First-principles data

Formula & Case & Method & Remark & Result \\
\hline
otherwise H-covered Si(001)-(2×1) with SB steps (rebonded) & reaction Ge2H6(g) → GeH3* + GeH3* (dissociative adsorption) at two neighbouring rebonded atoms at a step's foot (bare Si and bare Si), 4.73 nm² surface cell & transition-state theory on rev-vdW-DF2//r2SCAN+rVV10 & r2SCAN+rVV10 missed its lab check on barriers & log10 of the rate coefficient in s⁻¹ for crossing the barrier out of the adsorbed state at 800 °C 10.5; log10 of the rate coefficient in s⁻¹ for crossing the barrier out of the adsorbed state at 1000 °C 10.8 \\
otherwise H-covered Si(001)-(2×1) with SB steps (rebonded) & reaction SiHCl3(g) → SiHCl2* + Cl* (dissociative adsorption) at two neighbouring rebonded atoms at a step's foot (bare Ge and bare Ge), 4.73 nm² surface cell & transition-state theory on HSE06-D3(BJ)//r2SCAN+rVV10 & r2SCAN+rVV10 missed its lab check on barriers & log10 of the rate coefficient in s⁻¹ for crossing the barrier out of the adsorbed state at 800 °C 11.0; log10 of the rate coefficient in s⁻¹ for crossing the barrier out of the adsorbed state at 1000 °C 11.1 \\
a-SiO$_{2}$ with 4.1 Si-CH$_{3}$ groups/nm² & etch step (*O)3Si(CH3) + HF(g) + H2O(g) → (*O)3SiF + CH4(g) + H2O(g) (HF replacing CH3, with H2O as the proton's relay), Si center with bond distances of 1.61, 1.64 and 1.66 Å to O and 1.84 Å to C before reaction, 1.84 Å bond cleaved, 1.45 nm² simulation cell & transition-state theory on HSE06-D3(BJ)//r2SCAN+rVV10 with a ωB97M-V cluster correction & r2SCAN+rVV10 missed its lab check on barriers; a lower path may exist; may include the release of crowding strain; one patch of a glass that a learned potential made; one site of one small amorphous model & common logarithm of the rate coefficient in s⁻¹ for crossing the barrier from the adsorbed state at 25 °C -30.2; common logarithm of the rate coefficient in s⁻¹ for crossing the barrier from the adsorbed state at 250 °C -12.3; common logarithm of the rate coefficient in s⁻¹ for crossing the barrier from the adsorbed state at 600 °C -2.8 \\